orthorhombic Ga2AlAs3 in Imm2, (100) slab, film thickness 10.1 Å by PBEsol → electron affinity 4.4 eV
orthorhombic HfO2 in Pca21, (010) slab, film thickness 15.2 Å by rSCAN → electron affinity 3.5 eV; vs expt.: HfO2 (phase not stated): electron affinity = 2.5 eV